{"compound": "LiRh3", "space_group": "Imm2", "method": "GGA-PBEsol", "remark": "not checked against measurements", "λ": 0.394, "λ_tr (∥ a)": 0.446, "electron–phonon transport coupling parameter λ_tr for current along b": 0.410, "λ_tr,c": 0.412, "ω_ln (log-averaged phonon frequency) [meV]": 19.6}